Computed values

orthorhombic CsCNTe (#62) by HSE06@PBE => calculated electronic band gap 4.0 eV
Al4SbP3 (P-43m), +2% uniaxial strain along [001] by HSE06@PBE => calculated electronic band gap 1.2 eV
diamond-cubic silicon, at 10 GPa by GGA-PBEsol => calculated electronic band gap 0.3 eV [lab value: Si (diamond, Fd-3m) at ambient pressure: band gap 1.17 eV]
monoclinic Hg₂Zn₂S₃Se (#6), on the lattice of Cd2Zn2S3Se by DFT-LDA (remark: doubtful: the gap is so narrow that the bands may be crossed or inverted) => calculated electronic band gap 0.1 eV
orthorhombic MgZr₂O₅ (#63), -0.75% biaxial strain in the (001) plane by HSE06@PBE => calculated electronic band gap 6.5 eV
tetragonal CsY₂CAs (#99), +1% biaxial strain in the (001) plane, other dimensions held by HSE06@PBE => calculated electronic band gap 1.2 eV
Y3Si6N11 (P4bm) by mBJ => calculated electronic band gap 4.1 eV
trigonal Ge₃C (#156), -1.2% biaxial strain in the (10-10) plane by GGA-PBEsol => calculated electronic band gap 0.0 eV